Computed values

Crystal; Symmetry; Method; Correction by diffusion Monte Carlo to the cohesive energy [eV per atom]
Al1 O6 Y3; Cmc21; diffusion Monte Carlo on cohesion (with LDA's fixed nodes, against r²SCAN); 0.14